HSE12s run on LaZrTe3 (100) surface [C2/m], 12.6 Å thick film (remark: doubtful: it includes the strain energy of another functional's geometry) finished: surface energy per unit area = 0.3 J/m2
r²SCAN run on ordered Mg0.25Hg0.75Se [I-42m], Ga atom occupying a Hg lattice site (site 1 of 2), substituted fraction x = 1/12 finished: calculated largest eigenvalue gap in the neighborhood of the Fermi level = 0.282 eV, calculated ε(lowest unoccupied) − ε(highest occupied) = 0.000 eV